DFT results

Task: estimate the RPBE on r²SCAN geometries result for random hcp Ru0.917Pt0.083 at half of a 1/3[1-100] displacement on (0001) (no segregation) (remark: not checked against measurements).
Answer: gamma-surface energy (GSFE) 793 mJ/m²

Task: estimate the PBEsol on r²SCAN geometries result for the midpoint of the γ-line for 1/6[11-2] displacement on (111) in copper (No. 225) (short-period supercell) (remark: not checked against measurements).
Answer: GSF energy per unit area 190 mJ/m²

Q: What does r2SCAN give for the midpoint of the γ-line for 1/6[11-2] slip on (111) in a disordered fcc Ir0.5Rh0.5 solid solution (no segregation) (remark: not checked against measurements)?
A: The gamma-surface energy (GSFE) is 599 mJ/m².

Q: What does RPBE on r²SCAN geometries give for the halfway point of the 1/2[1-11](110) slip path in a random bcc W0.917Si0.083 alloy (no segregation) (remark: not checked against measurements)?
A: The gamma-surface energy (GSFE) is 1402 mJ/m².

Task: estimate the RPBE on r²SCAN geometries result for the midpoint of the γ-line for 1/6[11-2] displacement on (111) in iridium (No. 225) (short-period supercell) (remark: not checked against measurements).
Answer: GSF energy per unit area 630 mJ/m²

Task: estimate the r2SCAN result for the midpoint of the slip by 1/6[11-2] on (111) in a random fcc Cu0.917Mg0.083 alloy (without segregation) (remark: not checked against measurements).
Answer: gamma-surface energy (GSFE) 151 mJ/m²

Q: What does PBEsol on r²SCAN geometries give for the halfway point of the 1/2[1-11](110) slip path in a random bcc Mo0.75Ta0.25 alloy (no segregation) (remark: not checked against measurements)?
A: The gamma-surface energy (GSFE) is 1601 mJ/m².

Q: What does RPBE on r²SCAN geometries give for the midpoint of the γ-line for 1/6[11-2] slip on (111) in a disordered fcc Ag0.5Au0.5 solid solution (no segregation) (remark: not checked against measurements)?
A: The gamma-surface energy (GSFE) is 83.5 mJ/m².

Q: What does PBEsol on r²SCAN geometries give for the halfway point of the 1/2[1-11](110) slip path in a random bcc W0.917Ti0.083 alloy (no segregation) (remark: not checked against measurements)?
A: The gamma-surface energy (GSFE) is 1875 mJ/m².

Q: What does PBEsol on r²SCAN geometries give for random hcp Ru0.667Rh0.333 at half of a 1/3[1-100] displacement on (0001) (no segregation) (remark: not checked against measurements)?
A: The gamma-surface energy (GSFE) is 818 mJ/m².

Q: What does PBEsol on r²SCAN geometries give for the halfway point of the 1/2[1-11](110) slip path in a random bcc Mo0.833Re0.167 alloy (no segregation) (remark: not checked against measurements)?
A: The gamma-surface energy (GSFE) is 1296 mJ/m².

Task: estimate the PBEsol on r²SCAN geometries result for the midpoint of the slip by 1/2[1-11] on (110) in a random bcc Mo0.917Nb0.083 alloy (without segregation) (remark: not checked against measurements).
Answer: gamma-surface energy (GSFE) 1547 mJ/m²